N-doped 2H-MoTe$_{2}$ (P63/mmc) with 2.08% of Te sites substituted (5.4×10²⁰ cm⁻³), bulk layered crystal, periodic array of neutral dopants, at the undoped r2SCAN+rVV10 lattice, no spin-orbit coupling / r2SCAN on r2SCAN+rVV10 geometries (remark: not checked against measurements; its carriers are neither clearly free nor bound) / shift of the conduction band edge on doping (aligned at the host's cores) 0.067 eV / spectral weight kept by the conduction band edge 85 % / share of the conduction band edge on N 0.1 % / spin splitting of the conduction band edge (minority minus majority) 0.017 eV
polar o-ZrO$_{2}$ with 12.5% of the cations replaced by Sc and 3.12% of the O sites left vacant as compensation, (001) film at +2% biaxial strain, one quasi-random Zr28Sc4O62 cell, single domain, axis 1 the long one and 3 along the polarization as counted from fluorite / LDA (remark: not checked against measurements) / piezoelectric constant d33,f of a clamped film (along its normal) -3.99 pm/V
gaseous Cr(CO)4(PH3), name: tetracarbonyl(phosphine)chromium / ωB97M-V//ωB97X-D3(BJ) (remark: not checked against measurements; the double hybrid and the other functionals disagree) / vertical ionization energy 7.39 eV
cubic In$_{2}$O$_{3}$, Zn–N defect pair (ZnIn–NO), charge +3, spin 1/2, on the In site with 6 O at a mean 2.19 Å, about C1 symmetry, nucleus: Zn with 1 N at 1.93 Å and 3 O at 1.93 to 1.95 Å, part of the defect, 1.93 Å from the atom with the most spin / HSE06 (remark: the isotropic part lacks core polarization) / principal ⁶⁷Zn hyperfine value (smallest in size) 10.0 MHz / principal ⁶⁷Zn hyperfine value (middle in size) 10.7 MHz / principal ⁶⁷Zn hyperfine value (largest in size) 25.1 MHz
Pca2_1 Hf$_{0.5}$Zr$_{0.5}$O$_{2}$(111) ferroelectric capacitor with Rh(111) electrodes under short-circuit boundary conditions, 6 cation planes thick, ordered alloy, fcc Rh strained to fit the film, abrupt single-domain model, polarization counted from cubic fluorite, polarized from bottom to top, with one O vacancy just under cation plane 6 from the bottom (by its place in the cubic fluorite), on a site that is fourfold in the bulk, one per 45 Å², neutral cell / LDA on r2SCAN+rVV10 geometries (remark: not checked against measurements; includes a slide or shear of the stack) / vacancy formation energy (relative to O2 at 0 K, uncorrected) 5.55 eV
zinc blende SiC, vacancy–P defect pair (VSi–PSi), 3C polytype, charge 0, spin 3/2, about Cs symmetry, nucleus: Si with 4 C at 1.84 to 1.90 Å, 3.72 Å from the atom with the most spin, mean of 2 alike / DD-PBE0 on HSE06 geometries (remark: the isotropic part lacks core polarization) / isotropic ²⁹Si hyperfine coupling a 8.64 MHz / axial ²⁹Si hyperfine coupling b (A∥ = a + 2b) 0.15 MHz
bare (111)-oriented aluminum surface, ordered monolayer of the phosphonic acid C12H11O3P (R-PO(OH)2 → RPO3H* + ½ H2, R = biphenyl-4-yl), 3.63 molecules per nm², 1 per cell / BEEF-vdW on rev-vdW-DF2 geometries (remark: this kind of calculation missed its lab check; such changes were mostly too negative; a thicker slab binds a little more weakly) / change in work function on coating -1.63 eV
the aqueous cleavage of the Si-Si bond of Si(SiH3)(OH)2-SiH3 (a cluster model of silicon) by HF2⁻, 4 further explicit waters, etchant at 1 mol/L, associative path / B3LYP-D4/C-PCM (remark: this method missed its lab check) / Gibbs energy rise at 25 °C (between the two points that set ωB97M-V's barrier) 62.2 kJ/mol
theta-Al$_{2}$O$_{3}$, Si–N defect pair (SiAl–NO), in its lowest form at each charge / HSE06 (remark: the supercell may bias an open shell's anisotropy; not checked against measurements) / lowest principal value of the elastic dipole (positive if it expands the crystal) (charge +1, Fermi level at the valence band top) -4.3 eV / middle principal value of the elastic dipole (positive if it expands the crystal) (charge +1, Fermi level at the valence band top) 2.2 eV / highest principal value of the elastic dipole (positive if it expands the crystal) (charge +1, Fermi level at the valence band top) 2.5 eV
aqueous peracetic acid oxidation of Si–H in Si(SiH$_{3}$)F$_{2}$-H with HF present, a cluster model of Si, 3 further explicit waters, etchant at 1 mol/L, its parts already together, multistep oxidation / r2SCAN-D4/SMD//B3LYP-D4 (remark: this method missed its lab check; the change with temperature is unreliable) / log10 of the Eyring rate per bond in s⁻¹ (80 °C, 1 mol/L of preassociated etchant) 7.4
H$_{2}$(ad) → 2 H(ad) on the Me-amd-precovered Rh(111) surface, 2.5 Me-amd per nm², 1.57 nm² cell, Me-amd: N,N'-dimethylacetamidinate / rev-vdW-DF2 (remark: this method missed its lab check on clean surfaces' barriers) / reverse activation barrier from the separately adsorbed products 0.67 eV / energy of the transition state relative to the gas-phase reactant -0.34 eV
one O atom on a free-standing trigonal-prismatic (1H) MoS$_{2}$ monolayer with one missing S in each face at the closest possible spacing / transition-state theory on RPBE-D3(0) on r2SCAN+rVV10 geometries (remark: not checked against measurements; bonds of the sheet break open; only between two bound sites, not for getting free; assumes that the spin changes freely; leaving the opening costs more; rough, by a factor of ten or more; no tunnelling) / log10 of the rate of crossing the barrier through the sheet in s⁻¹ (from where it lands, 25 °C) -10.0 / log10 of the rate of crossing the barrier through the sheet in s⁻¹ (from where it lands, 400 °C) 2.9
reaction Pt(CH3)3(Cp)* → Pt(CH2)(CH3)2(Cp)* + H* on Si-terminated PtSi(011) (axes b < a < c) precovered with 3.8 CH3 per nm², 1.58 nm² cell / harmonic transition-state theory on rev-vdW-DF2 (remark: this method missed its lab check on clean surfaces' barriers; may be too fast, as any rise to the separated fragments isn't counted) / log10 of the forward rate constant in s⁻¹ (200 °C) -6.8 / log10 of the forward rate constant in s⁻¹ (300 °C) -3.1 / log10 of the forward rate constant in s⁻¹ (400 °C) -0.5 / log10 of the reaction probability per collision from the gas (300 °C, if the layer doesn't block it) -9.5
(101) surface of α-cristobalite SiO$_{2}$ with a single-silanol density of 4.9 nm⁻², surface O atom (bonded to H and Si, and to Sr of the adsorbate; 0.1 Å above the adsorbate-free surface's top heavy atom) beside intact adsorbed Sr(C5Me5)2, coverage 0.61 per nm² / r2SCAN+rVV10 (remark: at best metastable, as a reacted form is lower) / bond length O-H 0.97 Å / bond length O-Si 1.64 Å / bond length O-Sr (to the adsorbate) 2.97 Å
amorphous In-Zn oxide (In:Zn = 2:1), Zn atom (bonded to 5 O; 3.07 Å from the defect) at interstitial H (charge +1; as a hydroxyl; nearest metals Zn at 2.4 Å, In at 2.5 Å, Zn at 2.5 Å, In at 2.9 Å and Zn at 3.1 Å) / HSE06 on r2SCAN geometries (remark: such values missed their lab check; a learned potential made the glass; the sign means little, as η is near 1) / quadrupole coupling C_Q of ⁶⁷Zn -17.7 MHz
SiH$_{2}$Cl$_{2}$* dissociation to SiHCl$_{2}$* + H* on the (110) face of Si-terminated Mo$_{3}$Si carrying 3.0 CO per nm², 1.35 nm² cell / r2SCAN+rVV10//rev-vdW-DF2 (remark: not checked against measurements; an adsorbed state may be short-lived; it may split as it lands) / reaction energy (each species adsorbed separately) 0.19 eV
beta-Si3N4 (space group P63/m), C on N's site next to a vacancy of N, on the N site with 3 Si neighbours at a mean 1.73 Å and the N site with 3 Si neighbours at a mean 1.74 Å, net spin 1 μB at charge +1 and 0 μB at charge 0, in a metastable form at charge +1 / HISS (remark: one charge is never the lowest (negative U)) / mass-weighted displacement ΔQ between the charge states (+1/0) 5.41 amu^½ Å / largest displacement of an atom between the charge states (+1/0) 0.73 Å
clean (110)-oriented copper surface, recoil ejection of Cu from the surface, kick 50° from the outward normal at a random open azimuth to the Cu atom, which has 7 Cu-Cu bonds to the surface and is outermost, 0.72 nm² cell at 0 K / PBEsol on r2SCAN geometries (remark: the same calculation in r2SCAN missed its lab check on differences between elements' cohesive energies) / frozen-atom removal energy (to take neutral Cu far away with every atom frozen) 4.43 eV
CeO$_{2}$ (space group Fm$\bar{3}$m), fluorite-type structure, in tension along [100], other stresses relaxed / r2SCAN (remark: run without spin, though a magnetic state lies lower at the highest stress; past the first instability in r2SCAN; on a coarse k-mesh that may miss the band edges) / band gap (at r2SCAN's highest stress) 0.00 eV
Hf-doped 2H-MoS$_{2}$ (P63/mmc) with 4.17% of Mo sites substituted (7.7×10²⁰ cm⁻³), bulk layered crystal, periodic array of neutral dopants, at the undoped r2SCAN+rVV10 lattice, no spin-orbit coupling / HSE06 on r2SCAN+rVV10 geometries (remark: not checked against measurements; the valence band edge is ill-defined) / theoretical mean energy of the impurity band in the gap (above the valence band edge) 0.05 eV / theoretical bottom of the impurity band in the gap (above the valence band edge) -0.02 eV / theoretical top of the impurity band in the gap (above the valence band edge) 0.25 eV / filling of the impurity band in the gap 0.0 % / share on Hf of the impurity band in the gap 9 % / share on Hf's neighbors of the impurity band in the gap 12 %
amorphous InGaO_x (In/Ga = 1/1), O atom (bonded to 1 In and 2 Ga; 3.51 Å from the defect) at an O vacancy with one H 2.6 Å away (charge -1; as H on metal; the missing O was bonded to 2 In and 1 Ga; the metals nearest to the vacant site are Ga at 1.6 Å, In at 1.9 Å, In at 2.0 Å, Ga at 3.6 Å and In at 3.7 Å) / LAK on r2SCAN geometries (remark: such values missed their lab check; a learned potential made the glass; metals trap two of the electrons, and in HSE06 such forms are almost never as stable as charge +1) / quadrupole coupling C_Q of ¹⁷O 4.97 MHz
Mo(110) with no preadsorbed species, band of the C-H stretch of CH3 bonded to C (the higher in wavenumber of 2 such; one mode per cell) at the reacting site before the step Et* + H* → C2H6 (earlier: C2H6 dissociates at a bond to H), 1.1 nm² cell / rev-vdW-DF2 (remark: not checked against measurements) / infrared intensity (per cell, field normal to the surface) 6.9 km/mol
a Si dangling bond (backed by three Si) near the interface of Al2O3 on Si(001), 0.5 Å into the Si from interface 2, the lower (001) face of Si against Al2O3, total charge 0, reaction: Si-H + HF → Si-F + H2 / r2SCAN+rVV10 (remark: one path at one site in one model; not checked against measurements) / energy of the initial state relative to the neutral passivated site alone and HF in the gas -0.37 eV / energy of the transition state relative to the neutral passivated site alone and HF in the gas 0.93 eV / energy of the final state relative to the neutral passivated site alone and HF in the gas -0.88 eV / reaction energy from separated reactants to separated products -1.11 eV
amorphous In-Ga-Zn oxide (In:Ga:Zn = 1:1:4), Zn atom (with a share of the trapped electrons; neighbours O at 2.02, 2.04 and 2.08 Å; nearest metal Ga at 2.56 Å; 1.73 Å from the defect) at an O vacancy (charge 0; the missing O was bonded to 1 Ga and 2 Zn; nearest metals Ga at 1.5 Å, Zn at 1.7 Å, Zn at 2.2 Å, Zn at 3.1 Å and Zn at 3.2 Å) / r2SCAN (remark: not checked against measurements; a learned potential made the glass; with the core hole its sign may differ) / initial-state Zn 1s binding-energy shift (relative to its element's mean in the defect-free film) 0.67 eV / initial-state Zn 1s binding-energy shift (relative to the same atom without the defect) 0.76 eV